DFT results

Zn3Ga2 [R-3m] by DFT-PBEsol → crystallographic density Dx 6.792 g cm⁻³, mean nearest-neighbour distance 2.615 angstrom, cell length a 4.171 angstrom, c-axis lattice parameter 16.33 angstrom, ⟨dNN⟩ (Zn site, 14-fold coordination) 2.968 angstrom
MgZnSe2 [P-4m2] by DFT-PBEsol → wavenumber of the lowest-lying optical phonon at the Brillouin zone centre (negative if imaginary) 70.04 cm-1, directionally averaged lattice thermal conductivity κL at 300 K 12.66 W m⁻¹ K⁻¹, κL perpendicular to c at 300 K 13.46 W m⁻¹ K⁻¹, lattice thermal conductivity in the c direction at 300 K 11.07 W m⁻¹ K⁻¹, isotopically pure lattice thermal conductivity κ_pure at 300 K, averaged over x, y and z 13.28 W m⁻¹ K⁻¹